Simulation summary

With GGA-PBE, we obtain for the (110) surface plane of Cu₄Zn (No. 87) (film thickness 12.3 Å) a surface energy of 1.55 J/m².
Calculations on the (001) surface plane of theta-Al₂O₃ (film thickness 5.5 Å) with DFT-LDA yield an electron affinity of 4.03 eV. Experiment gives Al2O3 (amorphous) an electron affinity of 3 eV.
Calculations on the (001) surface plane of tetragonal WSi₂ (film thickness 7.8 Å) with DFT-LDA (remark: doubtful: it includes the strain energy of another functional's geometry) yield a surface energy of 2.78 J/m².
With HSE, we obtain for the (112̄0) surface plane of HgZnSe₂ (No. 156) (film thickness 6.2 Å) a computed smallest direct gap of 2.356 eV.
With r²SCAN+rVV10, we obtain for a neutral Se vacancy in TiSSe (P3m1) (27-atom cell, from the pure elements) (remark: doubtful: it includes the strain energy of another functional's geometry) a defect formation energy of 2.15 eV.
Calculations on Si3GeO8 (P3m1) with GGA-PBEsol yield a volume of 18.3 Å³ per atom.
Calculations on Cd_In in InGaAl₂Sb₄ (No. 156) (1 of 4 replaced) with GGA-PBEsol yield a lattice constant a of 4.378 Å, a lattice constant c of 14.57 Å, a mean distance from the doped site to its 4 nearest neighbours of 2.745 Å and a change in volume per atom of -0.696 %.
Calculations on Al substituting for Zn in ZnSiN2 (R-3m) (1 in 7) with r²SCAN yield a lattice constant a of 2.838 Å, a lattice constant c of 14.79 Å, a mean distance from the doped site to its 6 nearest neighbours of 2.111 Å and a change in volume per atom of 0.375 %.
Calculations on the (110) surface plane of BaWO₄ (No. 141) (film thickness 5.7 Å) with HSE06@PBE yield an electron affinity of 2.02 eV.
Calculations on Sc₄InGa (No. 187) with GGA-PBE yield a bulk modulus of 69 GPa.
With GFN1-xTB (tight binding), we obtain for B₄N₂AsP (No. 1) a volume of 10.2 Å³ per atom.
Calculations on In₄PbTe₃ (No. 140) with optB88-vdW yield an energy of formation of -0.29 eV per atom.